DFT results

formula, space group, system, method, "E_opt (lowest bright exciton, band gap from HSE06) [eV]"
PdHf7O16, No. 9, gap: HSE06, "the Bethe-Salpeter equation (on r2SCAN's bands, from HSE06's gap)", 2.55